{"compound": "Sn2S3Se", "space_group": "Cm", "method": "PBE+D3(BJ)", "remark": "doubtful", "average electron effective mass [m0]": 0.36}